cubic SrF2 (No. 225) by HSE06@PBE → calculated smallest direct gap 9.206 eV
hexagonal Ag3In (11-20) (No. 187), 6.1-Å-thick slab by PBE → surface energy 0.57 J/m²
tetragonal MgMnGe (001) (No. 129), 12.9-Å-thick slab by PBE (remark: doubtful: it includes the strain energy of another functional's geometry) → surface energy 0.94 J/m²
orthorhombic CdAlInO4 (No. 74) by PBE → mean distance from Al to its 6 nearest neighbours 1.981 Å
monoclinic PbGe2Si3C3Sn3 (No. 8) by MS2 (remark: doubtful: it includes the strain energy of another functional's geometry) → energy of formation 0.56 eV per atom
I-Cu2WS4, 2D sheet, 1 ML by LDA → ionization potential 5.83 eV
tetragonal Rb2ClF (No. 123) by LAK → volume 30.0 Å³ per atom
orthorhombic InGaAlAs3 (No. 44) by MACE-MPA-0 (machine-learned potential) → volume 25.5 Å³ per atom
TiNb2TaC4 (P2/m), neutral Ta vacancy, 32-atom cell, from the pure elements by r2SCAN → defect formation energy 5.42 eV
monoclinic ZrTiO4 (No. 13), neutral O vacancy (next to 1 Ti and 2 Zr), 36-atom host supercell by PBEsol → mean outward shift of the defect site's first shell of neighbours 0.021 Å, largest shift of a host atom 0.133 Å
CoTiF6 (Fm-3m), neutral F vacancy, 32-atom cell, from the pure elements by r2SCAN (remark: not the ground state) → defect formation energy 3.64 eV
orthorhombic Fe3Co2 (No. 69) by PET-OMat-S (machine-learned potential) → energy of formation 0.01 eV per atom
TaNbN2 (P-6m2) by PBEsol → density of states within about 0.4 eV of the Fermi level 0.094 states/eV per atom
hexagonal PtPb (10-10) (No. 194), 7.5-Å-thick slab by PBEsol → density of states within about 0.2 eV of the Fermi level 0.642 states/eV per atom
orthorhombic TaMoC2 (No. 44) by PBEsol → density of states within about 0.2 eV of the Fermi level 0.587 states/eV per atom, mean Fermi velocity 3.357 10⁵ m/s, shear modulus (Hill average) 195.3 GPa, Young's modulus (Hill average) 491.0 GPa, Poisson's ratio (Hill average) 0.257, longitudinal speed of sound in a polycrystal 7.168 km/s
SnSi2C3 (P3m1), B substituting for C (next to 1 Si and 3 Sn), 1 in 12 by RPBE → calculated widest gap near the Fermi level 0.246 eV, calculated gap between filled and empty levels 0.000 eV
VO2, (100) film, about 9 Å thick, with Se for the outermost O by PBE → work function 5.20 eV
monoclinic OsRuAl4 (100) (No. 12), 8.4-Å-thick slab by PBE → work function 3.19 eV
tetragonal Si3GeSn2 (100) (No. 119), 8.3 Å film with H-terminated surfaces by LDA → ionization potential 4.49 eV
CdHgSTe (R3m), (11-20) surface, 8.7 Å film by HSE06 → electron affinity 4.14 eV
monoclinic HfTiS4 (No. 7) by PBE → volume 18.8 Å³ per atom
MoSTe, sheet by PBEsol (remark: doubtful) → ionization potential 4.53 eV
orthorhombic Ga2AlAs3 (010) (No. 44), 18.1-Å-thick slab by HSE06@PBE → electron affinity 3.98 eV
CoNiGe2Si2 (R3m) by PET-OMat-S (machine-learned potential) → lowest optical phonon at the zone centre (negative if imaginary) 78.27 cm⁻¹